DFT results

crystal & symmetry & case & theory & shortest interatomic distance from B in the bulk crystal (charge state -1) [angstrom] & net charge on the boron atom from Löwdin population analysis, for the bulk defect with total charge -1 [e] \\
\hline
silicon carbide & F$\bar{4}$3m, no. 216 & B_C at the Si core of the 90° Shockley partial dislocation, Burgers vector 1/6⟨112⟩, line along ⟨110⟩, glide plane (111), core structure: glide set, with the double-period reconstruction, one defect per 12.3 Å of line & r²SCAN & 1.91 & -1.14 \\